Simulation summary

compound & symmetry & system & theory & electron affinity [eV] \\
\hline
CdZnS$_2$ & - & (110)-oriented slab, film thickness ca. 10 Å, Miller–Bravais indices {21-30} in the hexagonal parent, Te substitution at the outermost S positions & AM05 & 3.77 \\
Cs2YbCl4 & I4/mmm & (100) surface, 5.3 Å film & HSE06 & 1.13 \\